Simulation summary

Q: What does PBEsol on HSE06 geometries give for interstitial C (charge +2; 2.3 Å into the 4H-SiC from the interface at the C face (000-1) of 4H-SiC; nearest its centre are C at 0.0 Å, C at 1.3 Å and C at 1.3 Å) in a stack of SiO2 on polar 4H-SiC surfaces (remark: atoms' shifts narrowly missed their lab check; one small model of the interface)?
A: The defect-induced C 1s BE shift without final-state effects (one atom 2.7 Å from the defect center, higher signed value of the 2 site types there) is 0.95 eV, the Si 2p ΔBE due to the defect (initial state, single atom, r = 2.7 Å from the defect centre) is 1.31 eV, the defect-induced C 1s core-level binding energy shift (initial-state approximation, single atom at 2.9 Å from the defect centre, lower-valued of 2 groups there) is 0.99 eV, the defect-induced C 1s BE shift without final-state effects (one atom 2.9 Å from the defect center, higher signed value of the 2 site types there) is 1.24 eV, the Si 2p ΔBE due to the defect (initial state, single atom, r = 3.1 Å from the defect centre) is 1.28 eV and the change in C 1s binding energy on introducing the defect (initial-state model, 2-atom average at 3.3 Å from the defect centre) is 1.02 eV.